First-principles data

Compound	Theory	Remark	Energy change of the surface reaction, each species adsorbed on its own [eV]
CCHCHC(ads) → 2 CHC(ads) on Ru(10-15)	RPBE//rev-vdW-DF2	not checked against measurements	-0.54